Calculated properties

AgCsKSb (No. 40), neutral Ag-on-K antisite, 32-atom cell, chemical potentials of the pure elements; PBEsol; E_f 1.6 eV
CuKS3Th (No. 63), neutral Th vacancy, 36-atom cell, chemical potentials of the pure elements; SevenNet-0+D3(BJ) (machine-learned potential); E_f 8.7 eV